| formula | symmetry | system | theory | remark | formation enthalpy [eV] |
|---|---|---|---|---|---|
| In2SbBi | I-42d | neutral bismuth vacancy defect (VBi), 32-atom cell, μi = μi(pure element) | HSE06 | doubtful: it includes the strain energy of another functional's geometry | 2.92 |
| HfIn2MgO6 | R3 | neutral indium-on-hafnium antisite defect (InHf), 40-atom cell, μi = μi(pure element) | PET-OMat-S (machine-learned potential) | - | 6.86 |
| In3GaN2As2 | Amm2 | neutral As vacancy, 32-atom cell, from the pure elements | PBEsol | - | 0.12 |
| Ti10Ge3Si3 | P-62m | neutral titanium vacancy defect (VTi) (5-fold site), 32-atom cell, μi = μi(pure element) | r2SCAN | - | 3.32 |